Calculated properties

- gaseous BrF3, name: bromine trifluoride: binary-encounter-Bethe (BEB) theory on G0W0 levels//ωB97X-D3(BJ) (remark: not checked against measurements) total cross section for ionization by electron impact at 15 eV 0.190 Å², total cross section for ionization by electron impact at 20 eV 1.24 Å², total cross section for ionization by electron impact at 30 eV 3.43 Å², total cross section for ionization by electron impact at 50 eV 5.78 Å², total cross section for ionization by electron impact at 70 eV 6.74 Å², total cross section for ionization by electron impact at 100 eV 7.12 Å²